r2SCAN predicts that LaRh4Ir2 (I4/mmm) has a CIE L* of 84, a CIE 1976 a* coordinate of 1, a yellowness (b*) of -1 and a chroma C* of 1.
r2SCAN predicts that Y5Ag (P4/mmm) has a CIE L* of 76, a CIE 1976 a* coordinate of -1, a yellowness (b*) of 1 and a chroma C* of 2.
r2SCAN gives LaPd6Sn4 (P-6m2) a CIE L* of 77, a CIE 1976 a* coordinate of -1, a yellowness (b*) of 5 and a chroma C* of 5.
r2SCAN predicts that Sc5RhCu4 (P4/mmm) has a CIE L* of 69, a CIE 1976 a* coordinate of 7, a yellowness (b*) of 12 and a chroma C* of 13.
r2SCAN predicts that Mg3InGa12 (P4/mmm) has a CIE L* of 96, a CIE 1976 a* coordinate of 0.00, a yellowness (b*) of 0.00 and a chroma C* of 0.00.
r2SCAN predicts that La2Pd4AgZn3 (P-4m2) has a CIE L* of 77, a CIE 1976 a* coordinate of 6, a yellowness (b*) of 4 and a chroma C* of 7.
r2SCAN+rVV10 predicts that Eu2PBr (R-3m) has a CIE L* of 53, a CIE 1976 a* coordinate of 1, a yellowness (b*) of -4 and a chroma C* of 4.
r2SCAN predicts that LaTiTaIr2 (I-4m2) has a CIE L* of 76, a CIE 1976 a* coordinate of -1, a yellowness (b*) of 8 and a chroma C* of 8.
r2SCAN predicts that Y5Si2As2 (Cmce) has a CIE L* of 70, a CIE 1976 a* coordinate of 2, a yellowness (b*) of 5 and a chroma C* of 5.
r2SCAN gives CaAg3In3 (Pmmn) a CIE L* of 86, a CIE 1976 a* coordinate of 1, a yellowness (b*) of 0.00 and a chroma C* of 1.
r2SCAN gives BaAl2Si2 (Cmcm) a CIE L* of 77, a CIE 1976 a* coordinate of 2, a yellowness (b*) of -4 and a chroma C* of 4.
r2SCAN predicts that AuZnIn (F-43m) has a CIE L* of 87, a CIE 1976 a* coordinate of 8, a yellowness (b*) of 7 and a chroma C* of 11.
r2SCAN gives Y2RuAu (Fm-3m) a CIE L* of 75, a CIE 1976 a* coordinate of 0.00, a yellowness (b*) of 5 and a chroma C* of 5.
r2SCAN gives NiRhCuAl (F-43m) a CIE L* of 79, a CIE 1976 a* coordinate of 1, a yellowness (b*) of 1 and a chroma C* of 1.
r2SCAN gives PdCu2Au (Fm-3m) a CIE L* of 83, a CIE 1976 a* coordinate of 0.00, a yellowness (b*) of 7 and a chroma C* of 7.
r2SCAN gives LaTiP2 (R-3m) a CIE L* of 71, a CIE 1976 a* coordinate of 0.00, a yellowness (b*) of -2 and a chroma C* of 2.